Relaxed structures from a DFT study of a free-standing 1.27 nm thick (110) film of Al3Zr (I4/mmm); D023 structure, 9 atomic layers, both faces Al-terminated

They can include metastable forms, forms that only their symmetry keeps from distorting, and reference structures, such as a clean host or a free molecule. Many lattices were held, and may come from another functional.

A film (28 Al and 8 Zr atoms), relaxed in PBEsol:
36
Lattice="5.654 0 0 2.827 8.6072 0 0 0 26.3" pbc="T T F"
Al 1.41 0 7.489
Al 4.244 0 7.489
Al 1.414 4.304 7.773
Al 4.241 4.304 7.773
Al 5.654 2.068 8.609
Al 2.827 6.539 8.609
Zr 2.827 2.065 8.945
Zr 5.654 6.542 8.945
Al 1.404 0 10.271
Al 4.25 0 10.271
Al 1.414 4.304 10.41
Al 4.241 4.304 10.41
Zr 5.654 2.012 11.738
Al 2.827 2.151 11.734
Al 5.654 6.456 11.734
Zr 2.827 6.596 11.738
Al 1.414 0 13.15
Al 4.241 0 13.15
Al 1.414 4.304 13.15
Al 4.241 4.304 13.15
Zr 2.827 2.012 14.562
Al 5.654 2.151 14.566
Al 2.827 6.456 14.566
Zr 5.654 6.596 14.562
Al 1.414 4.304 15.89
Al 4.241 4.304 15.89
Al 1.423 0 16.029
Al 4.231 0 16.029
Zr 5.654 2.065 17.355
Zr 2.827 6.542 17.355
Al 2.827 2.068 17.691
Al 5.654 6.539 17.691
Al 1.414 4.304 18.527
Al 4.241 4.304 18.527
Al 1.417 0 18.811
Al 4.237 0 18.811

A film (28 Al and 8 Zr atoms), relaxed in r2SCAN:
36
Lattice="5.654 0 0 2.827 8.6072 0 0 0 26.3" pbc="T T F"
Al 1.399 0 7.461
Al 4.255 0 7.461
Al 1.414 4.304 7.758
Al 4.241 4.304 7.758
Al 5.654 2.067 8.577
Al 2.827 6.54 8.577
Zr 2.827 2.061 8.928
Zr 5.654 6.546 8.928
Al 1.401 0 10.251
Al 4.253 0 10.251
Al 1.414 4.304 10.398
Al 4.241 4.304 10.398
Zr 5.654 2.011 11.731
Al 2.827 2.164 11.727
Al 5.654 6.443 11.727
Zr 2.827 6.597 11.731
Al 1.414 0 13.15
Al 4.241 0 13.15
Al 1.414 4.304 13.15
Al 4.241 4.304 13.15
Zr 2.827 2.011 14.569
Al 5.654 2.164 14.573
Al 2.827 6.443 14.573
Zr 5.654 6.597 14.569
Al 1.414 4.304 15.902
Al 4.241 4.304 15.902
Al 1.426 0 16.049
Al 4.228 0 16.049
Zr 5.654 2.061 17.372
Zr 2.827 6.546 17.372
Al 2.827 2.067 17.723
Al 5.654 6.54 17.723
Al 1.414 4.304 18.542
Al 4.241 4.304 18.542
Al 1.428 0 18.839
Al 4.226 0 18.839
